{"compound": "initially bare Si(100), with buckled dimers (p(2×2)), after adsorbing 6.8 Cl per nm²", "system": "reaction 1/2 Cl2(g) → Cl(surface), 1.18 nm² cell", "method": "rev-vdW-DF2//r²SCAN+rVV10", "remark": "r2SCAN+rVV10 missed its lab check on metals", "mean ΔE_rxn from zero up to this coverage [eV]": -2.62, "average reaction energy from 5.1 per nm² to this coverage [eV]": -2.63}
{"compound": "W (110), bare", "system": "reaction BuSH → C4H9* + S* + H* (in which further bonds part too; BuSH = butanethiol), 1.13 nm² supercell, gas pressure 10 Pa", "method": "transition-state theory on r²SCAN+rVV10", "remark": "this method missed its lab check on sticking probabilities; a lower path may exist; with estimated vibrations", "log10 of the first-order pre-exponential factor for reaction of the adsorbed species in s⁻¹ at 250 °C": 13.3, "log10 of the surface reaction rate constant relative to the adsorbed state, k in s⁻¹, T = 250 °C": 5.1}
{"compound": "Os on W's site in free-standing monolayer 2H-WSe2", "method": "r²SCAN+rVV10", "remark": "not checked against measurements", "neutral defect formation energy referenced to hcp Os and bcc W [eV]": 2.65}
{"compound": "a-InGaZnO (In:Ga:Zn = 10:1:1)", "system": "In atom (neighbours O at 2.11, 2.13, 2.14, 2.19 and 2.27 Å; nearest metal In at 3.12 Å; 5.43 Å from the defect) at an O vacancy holding one H (charge 0; as H on metal; the missing O was bonded to 4 In; nearest metals In at 1.9 Å, In at 2.3 Å, Zn at 2.6 Å, In at 2.8 Å and In at 2.9 Å)", "method": "DFT-r2SCAN", "remark": "a learned potential made the glass; it may ionize in a larger cell; this form is never the stable one in HSE06", "s-projected atomic spin population (PAW sphere) [electrons]": 0.003, "p-electron spin moment of the atom within its PAW sphere [electrons]": 0.000, "d-orbital spin population in the atom's PAW sphere [electrons]": 0.000}
{"compound": "the gas-phase ion-pair formation e⁻ + SeH(SH) → Se(SH)⁺ + H⁻ + e⁻", "method": "r²SCAN-D4//ωB97X-D3(BJ)", "remark": "not checked against measurements; a ground state's spin is unsure", "0 K thermochemical limit for the reaction [eV]": 11.10}
{"compound": "bare Ru(0001)", "system": "ordered monolayer of the phosphonic acid C11H25O3P (R-PO(OH)2 → RPO3H* + ½ H2, R = undecyl)", "method": "rev-vdW-DF2", "remark": "this kind of calculation missed its lab check", "most stable coverage by energy per molecule (among 3.17, 3.97 and 4.54) [molecules/nm²]": 4.54}
{"compound": "an N vacancy near the interface of Si3N4 on Si(111)", "system": "2.2 Å into the amorphous Si3N4 from interface 2, at a site bonded to 3 Si", "method": "DFT-HSE06", "remark": "one site in one model; one charge is only metastable; this method missed its lab check", "E(0/-1) − EV, with EV of Si [eV]": -0.42, "CTL (0/-1) depth below the Si CBM [eV]": 1.54, "E(0/-1) − EV, with EV of amorphous Si3N4 [eV]": 0.91, "thermodynamic transition level (0/-1), energy below the conduction band minimum of amorphous Si3N4 [eV]": 3.54}
{"compound": "wurtzite AlN with 25% B on the cation sublattice, the B atoms filling neighboring basal planes in turn", "system": "unstrained single-domain Al36B12N48 supercell", "method": "r²SCAN+rVV10", "e33 (clamped-ion) [C/m2]": -0.51, "ionic contribution to the piezoelectric coefficient e33 [C/m2]": 1.88, "clamped-ion elastic stiffness C33 [GPa]": 521}
{"compound": "a-InGaZnO (In:Ga:Zn = 5:1:3)", "system": "In atom (neighbours O at 2.05, 2.12 and 2.16 Å; H at 1.71 and 2.39 Å; nearest metal Zn at 2.99 Å; 1.71 Å from the defect) at an O vacancy holding two H (charge 0; as two H on metals; the missing O was bonded to 3 In and 1 Ga; nearest metals Ga at 1.9 Å, In at 2.3 Å, In at 2.3 Å, In at 2.4 Å and In at 3.5 Å)", "method": "DFT-r2SCAN", "remark": "not checked against measurements; a learned potential made the glass; with the core hole its sign may differ", "In 1s BE shift (initial state only) vs. mean In BE of the defect-free film [eV]": 0.52, "In 1s binding energy shift in the initial-state approximation, relative to the same atom without the defect [eV]": 0.59}
{"compound": "formation of the Cl⁺ fragment ion from gaseous TiCl3(OH)⁺ by neutral loss of TiCl2(OH)", "method": "ωB97M-V//ωB97X-D3(BJ)", "remark": "not checked against measurements", "reaction energy for dissociation at 0 K [eV]": 5.75}
{"compound": "O-covered Ir(111) (0.25 ML, fcc sites, 2×2)", "system": "surface Ir atom (bonded to 9 Ir, and to 2 C of the adsorbate; 1.1 Å below the adsorbate-free surface's top heavy atom; one of 2 alike) beside intact adsorbed benzene, θ = 0.98 nm⁻²", "method": "RPBE ΔSCF on r²SCAN+rVV10 geometries", "remark": "its lab check passed, but had no case like this; a bond of the surface opens", "Ir 4f7/2 core-level binding energy relative to EF (calibrated against one experimental peak) [eV]": 60.71, "Ir 4f7/2 BE shift from the substrate signal [eV]": -0.10}
{"compound": "amorphous In-Zn oxide (In:Zn = 1:2)", "system": "Zn atom (bonded to 4 O; 3.48 Å from the defect) at an O vacancy holding one H (charge +1; as H on metal; the missing O was bonded to 2 In and 2 Zn; nearest metals Zn at 1.9 Å, In at 2.1 Å, In at 2.3 Å, Zn at 2.9 Å and Zn at 3.5 Å)", "method": "DFT-r2SCAN", "remark": "such values missed their lab check; a learned potential made the glass", "zinc-67 quadrupolar coupling C_Q [MHz]": -11.6, "electric field gradient asymmetry parameter": 0.64}
{"compound": "rocksalt-structured Al0.67Sc0.33N with substitutional Ga at a cation fraction of 8.33%", "system": "relaxed lattice parameters and positions (zero stress), one Al28Sc16Ga4N48 SQS, no configurational averaging", "method": "r²SCAN+rVV10", "a lattice parameter [Å]": 4.226}
{"compound": "TiH2F⁻(g) → TiHF⁻(g) + H(g)", "method": "ωB97M-V//ωB97X-D3(BJ)", "remark": "not checked against measurements; a ground state's spin is unsure; spin-contaminated", "reaction energy for dissociation at 0 K [eV]": 3.17}
{"compound": "pristine (001) facet of m-HfO2", "system": "surface O atom (bonded to 4 Hf; 2.9 Å below the adsorbate-free surface's top heavy atom) beside intact adsorbed acetylacetone (enol), θ = 0.95 nm⁻²", "method": "r²SCAN on r²SCAN+rVV10 geometries", "remark": "the surface is metastable, as it has a lower form; at best metastable, as a reacted form is lower; a bond of the surface opens", "Bader charge on O in the ground state [e]": -1.35, "Bader charge of O with the core hole (hole charge included) [e]": -0.82}
{"compound": "monoclinic zirconium(IV) oxide", "system": "nitrogen interstitial (N_i), charge -2, spin 1/2, about C1 symmetry, nucleus: Zr with 7 O at 2.08 to 2.40 Å and 1 N at 2.12 Å, 2.12 Å from the atom with the most spin", "method": "DFT-HSE06", "remark": "this charge is never the stable one; the isotropic part is numerically unsure by about 3 MHz; the isotropic part lacks core polarization", "zirconium-91 principal hyperfine coupling (smallest in magnitude) [MHz]": 12.6, "A(⁹¹Zr) principal value (middle in magnitude) [MHz]": 13.0, "largest-magnitude principal value of the ⁹¹Zr hyperfine tensor [MHz]": 13.6}
{"compound": "4H-SiC", "space_group": "P63mc", "system": "N on C's site next to interstitial N, 4H polytype, charge +1, spin 1/2, on the quasi-cubic site of C, about Cs symmetry, nucleus: Si with 2 N at 1.67 to 1.85 Å and 2 C at 1.86 Å, 2.45 Å from the atom with the most spin", "method": "DD-PBE0 on HSE06 geometries", "net unpaired spin inside the atomic Voronoi polyhedron [electrons]": 0.031}
{"compound": "the aqueous oxidation of the Si-Si bond of Si(SiH3)2(OH)-SiH3 (a cluster model of silicon) by peracetic acid with HF", "system": "3 further explicit waters, etchant at 1 mol/L, its parts already together, multistep oxidation", "method": "ωB97M-V/SMD//B3LYP-D4", "remark": "this method missed its lab check", "E_elec(RC) rel. to isolated reactants [kJ/mol]": -39.3, "electronic energy of the first transition structure (Si–O formation accompanied by H transfer) measured from the reactants at infinite separation [kJ/mol]": 26.8, "electronic energy ΔE of the addition intermediate referenced to the free reactants [kJ/mol]": 14.8, "electronic energy of the second transition state relative to the separated reactants (Si-O forms, Si-Si breaks and O-O breaks) [kJ/mol]": 27.6, "relative electronic energy of the product complex (separated reactants set to zero) [kJ/mol]": -571.1}
{"compound": "a-GaZnO (Ga:Zn = 1:5)", "system": "O atom (bonded to 2 Ga and 1 Zn; 2.81 Å from the defect) at interstitial H (charge -1; as a hydroxyl; nearest metals Zn at 2.5 Å, Zn at 2.6 Å, Zn at 2.7 Å, Zn at 3.0 Å and Zn at 3.0 Å)", "method": "HSE06 on r²SCAN geometries", "remark": "such values missed their lab check; a learned potential made the glass; it may ionize in a larger cell; metals trap two of the electrons, and in HSE06 such forms are almost never as stable as charge +1", "¹⁷O C_Q [MHz]": 5.70}
{"compound": "B4-type AlN with 16.7% of its cation sites occupied by Y, columnar dopant ordering along the c axis", "system": "unstrained single-domain Al40Y8N48 supercell", "method": "r²SCAN+rVV10", "remark": "not checked against measurements", "piezoelectric stress coefficient e33 [C/m2]": 1.69, "piezoelectric stress coefficient e31 [C/m2]": -0.67, "piezoelectric stress coefficient e15 [C/m2]": -0.40, "e31,f [C/m2]": -1.25}
{"compound": "the reaction CH3NCH2* → CH2NCH2* + H* on Hf/N-terminated HfN(100)", "method": "RPBE//rev-vdW-DF2", "remark": "the program warned about an electronic state", "forward barrier Ea,fwd, referenced to the adsorbed reactant [eV]": 0.75, "apparent activation barrier, referenced to the gas-phase reactant [eV]": -0.59}
{"compound": "elementary step SiI3N(C(CH3)(NCH3))(CH3)* → SiI2N(C(CH3)(NCH3))(CH3)* + I* on CoSi(100) with mixed Co/Si termination", "method": "optB88-vdW//rev-vdW-DF2", "remark": "the same calculation in rev-vdW-DF2 missed its lab check; the saddle is mainly another motion than the bond's breaking; the top lies below the separated reactants or products", "apparent activation barrier, referenced to the gas-phase reactant [eV]": -2.04}
{"compound": "gas-phase dissociative electron attachment e⁻ + InMe2(OSiH3) → InMe(OSiH3) + CH3⁻", "method": "r²SCAN-D4//ωB97X-D3(BJ)", "remark": "not checked against measurements", "0 K thermochemical limit for the reaction [eV]": 2.48}
{"compound": "a-InGaZnO (In:Ga:Zn = 3:1:2)", "system": "Zn atom (bonded to 5 O; to 4 O without the defect; 3.56 Å from the defect) at an O vacancy holding two H (charge 0; as two H on metals; the missing O was bonded to 1 In, 1 Ga and 2 Zn; nearest metals Zn at 1.9 Å, Ga at 1.9 Å, Zn at 2.2 Å, In at 2.8 Å and Ga at 3.4 Å)", "method": "LAK on r²SCAN geometries", "remark": "such values missed their lab check; a learned potential made the glass; the sign means little, as η is near 1", "zinc-67 quadrupolar coupling C_Q [MHz]": -17.0}